compound	system	functional	remark	result
amorphous In-Ga-Zn oxide (In:Ga:Zn = 3:2:1)	Ga atom (bonded to 4 O; 2.69 Å from the defect) at an O vacancy (charge +2; the missing O was bonded to 1 Ga and 3 Zn; nearest metals Zn at 2.4 Å, Zn at 2.5 Å, Zn at 2.6 Å, Ga at 2.7 Å and In at 3.1 Å)	LAK on r2SCAN geometries	such values missed their lab check; a learned potential made the glass	⁷¹Ga quadrupole coupling C_Q (eQV_zz/h) 26.8 MHz
amorphous In-Ga-Zn-O (In:Ga:Zn = 2:1:3)	Ga atom (bonded to 5 O at 1.86 to 2.25 Å), defect-free, quenched sample 4	r2SCAN with semicore states	such values missed their lab check; a learned potential made the glass	⁷¹Ga quadrupole coupling C_Q (eQV_zz/h) -12.9 MHz
a-GaZnO (Ga:Zn = 2:1)	Ga atom (bonded to 4 O; 3.13 Å from the defect) at interstitial H (charge +1; as a hydroxyl; nearest metals Ga at 2.4 Å, Zn at 2.5 Å, Ga at 2.6 Å, Ga at 3.0 Å and Ga at 3.1 Å)	r²SCAN	such values missed their lab check; a learned potential made the glass	⁷¹Ga quadrupole coupling C_Q (eQV_zz/h) -8.8 MHz; asymmetry parameter of the nuclear quadrupole interaction 0.15
amorphous In-Ga oxide (In:Ga = 1:5)	Ga atom (bonded to 4 O at 1.84 to 1.88 Å) (the lower in coupling of 2 such), defect-free, quenched sample 8	r2SCAN with semicore states	such values missed their lab check; a learned potential made the glass	⁷¹Ga quadrupole coupling C_Q (eQV_zz/h) -17.4 MHz
amorphous In-Ga-Zn-O (In:Ga:Zn = 5:1:6)	Ga atom (bonded to 5 O; 2.95 Å from the defect) at interstitial H (charge -1; as H on metal; nearest metals In at 1.8 Å, Ga at 2.2 Å, Zn at 2.6 Å, Zn at 2.7 Å and Ga at 2.9 Å)	r²SCAN	such values missed their lab check; a learned potential made the glass; usually not the lowest form at this charge	⁷¹Ga quadrupole coupling C_Q (eQV_zz/h) 14.1 MHz; asymmetry parameter of the nuclear quadrupole interaction 0.24
amorphous In-Ga-Zn-O (In:Ga:Zn = 1:1:2)	Ga atom (bonded to 4 O; 2.67 Å from the defect) at an O vacancy holding one H (charge +1; as H on metal; the missing O was bonded to 1 Ga and 3 Zn; nearest metals Zn at 1.8 Å, Zn at 1.8 Å, Zn at 2.2 Å, Ga at 2.7 Å and Zn at 3.3 Å)	HSE06 on r2SCAN geometries	such values missed their lab check; a learned potential made the glass	⁷¹Ga quadrupole coupling C_Q (eQV_zz/h) -25.4 MHz
amorphous In-Ga oxide (In:Ga = 1:2)	Ga atom (bonded to 4 O at 1.82 to 1.89 Å), defect-free, quenched sample 5	LAK on r2SCAN geometries	such values missed their lab check; a learned potential made the glass	⁷¹Ga quadrupole coupling C_Q (eQV_zz/h) -15.3 MHz
a-GaZnO (Ga:Zn = 5:1)	Ga atom (bonded to 4 O; 3.07 Å from the defect) at interstitial H (charge +1; as a hydroxyl; nearest metals Ga at 2.3 Å, Ga at 2.5 Å, Zn at 2.6 Å, Ga at 2.6 Å and Zn at 3.1 Å)	LAK on r2SCAN geometries	such values missed their lab check; a learned potential made the glass	⁷¹Ga quadrupole coupling C_Q (eQV_zz/h) -20.1 MHz
a-GaZnO (Ga:Zn = 1:1)	Ga atom (bonded to 5 O; to 4 O without the defect; 2.67 Å from the defect) at interstitial H (charge +1; as a hydroxyl; nearest metals Ga at 2.4 Å, Zn at 2.4 Å, Ga at 2.7 Å, Ga at 2.7 Å and Zn at 2.9 Å)	LAK on r2SCAN geometries	such values missed their lab check; a learned potential made the glass; includes a lasting rearrangement of the glass	⁷¹Ga quadrupole coupling C_Q (eQV_zz/h) 20.4 MHz
amorphous In-Ga-Zn-O (In:Ga:Zn = 4:1:1)	Ga atom (bonded to 4 O at 1.84 to 1.88 Å), defect-free, quenched sample 7	r2SCAN with semicore states	such values missed their lab check; a learned potential made the glass	⁷¹Ga quadrupole coupling C_Q (eQV_zz/h) 13.0 MHz
amorphous In-Ga-Zn-O (In:Ga:Zn = 1:3:6)	Ga atom (bonded to 4 O; 3.45 Å from the defect) at an O vacancy holding one H (charge -1; as H on metal; the missing O was bonded to 2 Ga and 2 Zn; nearest metals Zn at 1.8 Å, Zn at 2.2 Å, Ga at 2.7 Å, Ga at 3.1 Å and Ga at 3.4 Å)	LAK on r2SCAN geometries	such values missed their lab check; a learned potential made the glass; it may ionize in a larger cell; metals trap two of the electrons, and in HSE06 such forms are almost never as stable as charge +1	⁷¹Ga quadrupole coupling C_Q (eQV_zz/h) 18.5 MHz
a-InGaO (In:Ga = 2:1)	Ga atom (bonded to 5 O at 1.86 to 2.01 Å), defect-free, quenched sample 8	r2SCAN with semicore states	such values missed their lab check; a learned potential made the glass	⁷¹Ga quadrupole coupling C_Q (eQV_zz/h) -9.9 MHz
amorphous In-Ga-Zn-O (In:Ga:Zn = 1:4:1)	Ga atom (bonded to 5 O at 1.84 to 2.08 Å), defect-free, quenched sample 8	LAK on r2SCAN geometries	such values missed their lab check; a learned potential made the glass	⁷¹Ga quadrupole coupling C_Q (eQV_zz/h) -17.4 MHz
a-GaZnO (Ga:Zn = 1:2)	Ga atom (bonded to 4 O at 1.82 to 1.89 Å), defect-free, quenched sample 6	r2SCAN with semicore states	such values missed their lab check; a learned potential made the glass	⁷¹Ga quadrupole coupling C_Q (eQV_zz/h) -12.1 MHz
amorphous-phase Ga2O3	Ga atom (bonded to 4 O; 3.59 Å from the defect) at an O vacancy holding two H (charge +2; as one H on metal and a hydroxyl; the missing O was bonded to 3 Ga; nearest metals Ga at 1.7 Å, Ga at 2.1 Å, Ga at 2.9 Å, Ga at 3.3 Å and Ga at 3.4 Å)	LAK on r2SCAN geometries	such values missed their lab check; a learned potential made the glass	⁷¹Ga quadrupole coupling C_Q (eQV_zz/h) -12.1 MHz
amorphous In-Ga-Zn-O (In:Ga:Zn = 1:3:2)	Ga atom (bonded to 4 O; 2.60 Å from the defect) at interstitial H (charge -1; as H on metal; nearest metals Zn at 1.7 Å, Zn at 1.7 Å, Ga at 2.6 Å, Ga at 3.0 Å and Zn at 3.6 Å)	r²SCAN	such values missed their lab check; a learned potential made the glass; usually not the lowest form at this charge	⁷¹Ga quadrupole coupling C_Q (eQV_zz/h) 6.8 MHz; asymmetry parameter of the nuclear quadrupole interaction 0.76
amorphous In-Ga-Zn-O (In:Ga:Zn = 3:1:1)	Ga atom (bonded to 5 O; 3.85 Å from the defect) at an O vacancy holding two H (charge 0; as two H on metals; the missing O was bonded to 4 In; nearest metals In at 2.1 Å, In at 2.2 Å, In at 2.4 Å, In at 2.6 Å and In at 3.8 Å)	LAK on r2SCAN geometries	such values missed their lab check; a learned potential made the glass; the structure isn't a minimum in HSE06	⁷¹Ga quadrupole coupling C_Q (eQV_zz/h) -17.3 MHz
amorphous In-Ga-Zn oxide (In:Ga:Zn = 2:3:1)	Ga atom (bonded to 5 O; 3.44 Å from the defect) at an O vacancy with one H 2.0 Å away (charge -1; as H on metal; the missing O was bonded to 1 In and 2 Ga; the metals nearest to the vacant site are In at 1.5 Å, Ga at 2.0 Å, Ga at 2.6 Å, Zn at 3.3 Å and Ga at 3.4 Å)	LAK on r2SCAN geometries	such values missed their lab check; a learned potential made the glass; it may ionize in a larger cell; metals trap two of the electrons, and in HSE06 such forms are almost never as stable as charge +1	⁷¹Ga quadrupole coupling C_Q (eQV_zz/h) -21.3 MHz
low-density non-crystalline InGaZnO4 (mass density 4.75 g/cm³)	Ga atom (bonded to 4 O; 1.93 Å from the defect) at an O vacancy with one H 4.3 Å away (charge +1; as H on metal; the missing O was bonded to 2 In and 1 Ga; the metals nearest to the vacant site are Ga at 1.9 Å, In at 2.4 Å, In at 2.9 Å, Zn at 3.3 Å and Zn at 4.0 Å)	r²SCAN	such values missed their lab check; a learned potential made the glass	⁷¹Ga quadrupole coupling C_Q (eQV_zz/h) 20.5 MHz; asymmetry parameter of the nuclear quadrupole interaction 0.36
amorphous In-Ga-Zn-O (In:Ga:Zn = 10:1:1)	Ga atom (bonded to 5 O; 2.29 Å from the defect) at interstitial H (charge -1; as H on metal; nearest metals In at 1.8 Å, Ga at 2.3 Å, In at 2.9 Å, In at 2.9 Å and In at 3.7 Å)	HSE06 on r2SCAN geometries	such values missed their lab check; a learned potential made the glass; usually not the lowest form at this charge; the sign means little, as η is near 1	⁷¹Ga quadrupole coupling C_Q (eQV_zz/h) 18.0 MHz
a-InGaO (In:Ga = 1:1)	Ga atom (bonded to 5 O; 2.73 Å from the defect) at interstitial H (charge -1; as H on metal; nearest metals In at 1.7 Å, Ga at 2.7 Å, In at 2.8 Å, Ga at 2.8 Å and Ga at 3.4 Å)	LAK on r2SCAN geometries	such values missed their lab check; a learned potential made the glass; usually not the lowest form at this charge	⁷¹Ga quadrupole coupling C_Q (eQV_zz/h) 16.1 MHz
amorphous In-Ga-Zn-O (In:Ga:Zn = 2:1:2)	Ga atom (bonded to 4 O; 3.15 Å from the defect) at interstitial H (charge -1; as a hydroxyl; nearest metals Zn at 2.4 Å, In at 2.5 Å, Zn at 2.6 Å, Zn at 3.0 Å and In at 3.0 Å)	LAK on r2SCAN geometries	such values missed their lab check; a learned potential made the glass; it may ionize in a larger cell; metals trap two of the electrons, and in HSE06 such forms are almost never as stable as charge +1; includes a lasting rearrangement of the glass	⁷¹Ga quadrupole coupling C_Q (eQV_zz/h) -17.1 MHz
amorphous In-Ga-Zn oxide (In:Ga:Zn = 3:1:2)	Ga atom (bonded to 4 O; 2.34 Å from the defect) at interstitial H (charge -1; as a hydroxyl; nearest metals Ga at 2.3 Å, Zn at 2.5 Å, In at 2.6 Å, In at 2.8 Å and Zn at 2.8 Å)	LAK on r2SCAN geometries	such values missed their lab check; a learned potential made the glass; it may ionize in a larger cell; metals trap two of the electrons, and in HSE06 such forms are almost never as stable as charge +1	⁷¹Ga quadrupole coupling C_Q (eQV_zz/h) 35.3 MHz